| formula | functional | average electron effective mass [m_0] |
|---|---|---|
| matlockite-type BaFI | DFT-PBE | 0.53 |